Computed values

Mg1 Te1 [R-3m] by r2SCAN+rVV10 -> G 27 GPa, Young's modulus of elasticity 69 GPa
Cu1 O1 Pd2 Ti3 [Fd-3m] by DFT (r2SCAN) -> G 70 GPa, Young's modulus of elasticity 187 GPa
Os4 Sc1 Zr3 [Im-3m] by DFT (PBEsol) -> G 107 GPa, Young's modulus of elasticity 275 GPa
B2 Hf1 O5 [Pbcn] by DFT (r2SCAN) -> G 42 GPa, Young's modulus of elasticity 108 GPa
Bi2 Cd1 Li2 Zn1 [P-4m2] by r2SCAN+rVV10 -> G 22 GPa, Young's modulus of elasticity 56 GPa
Al6 Au2 Pt1 [Immm] by DFT (PBEsol) -> G 39 GPa, Young's modulus of elasticity 107 GPa
Ca1 O4 V2 [P2/c] by r2SCAN+U -> G 67 GPa, Young's modulus of elasticity 171 GPa
pyrite-type PbO2 by DFT (r2SCAN) -> G 65 GPa, Young's modulus of elasticity 172 GPa
Ag2CdSnS4 [I-4] by r2SCAN+rVV10 -> G 12 GPa, Young's modulus of elasticity 34 GPa
B4 Co1 Cr1 V3 [Cm] by DFT (r2SCAN) -> G 222 GPa, Young's modulus of elasticity 533 GPa
Ca4 N3 Zr1 [R-3m] by DFT (r2SCAN) -> G 26 GPa, Young's modulus of elasticity 68 GPa
Hf1 N5 Ti3 [Cmcm] by DFT (r2SCAN) -> G 168 GPa, Young's modulus of elasticity 416 GPa
Ba2Ge2Te5 [Pna21] by r2SCAN+rVV10 -> G 18 GPa, Young's modulus of elasticity 44 GPa
Al2 O10 Ti1 V2 [P2_1/m] by r2SCAN+U -> G 78 GPa, Young's modulus of elasticity 198 GPa
Al1 As2 Ga1 Si4 [P6_3mc] by r2SCAN+rVV10 -> G 55 GPa, Young's modulus of elasticity 136 GPa
NaZr2(PO4)3 [R-3c] by r2SCAN+rVV10 -> G 49 GPa, Young's modulus of elasticity 126 GPa
C3 Mo2 Ti2 [C2/m] by DFT (r2SCAN) -> G 157 GPa, Young's modulus of elasticity 385 GPa
In3SnO6 [R3] by r2SCAN+rVV10 -> G 58 GPa, Young's modulus of elasticity 155 GPa
Ca1 In2 Se4 [Cccm] by r2SCAN+rVV10 -> G 19 GPa, Young's modulus of elasticity 48 GPa
Al1 F2 O6 V3 [Cm] by r2SCAN+U -> G 61 GPa, Young's modulus of elasticity 162 GPa
MnCo6As4 [P-6m2] by DFT (r2SCAN) -> G 66 GPa, Young's modulus of elasticity 175 GPa
As2 Se1 Th2 Y1 [Immm] by r2SCAN+rVV10 -> G 47 GPa, Young's modulus of elasticity 122 GPa
SrAgCuSiTe4 [P31] by DFT (r2SCAN) -> G 15 GPa, Young's modulus of elasticity 40 GPa
Al1 Nb5 Sn1 Ta1 [Pmm2] by DFT (r2SCAN) -> G 43 GPa, Young's modulus of elasticity 120 GPa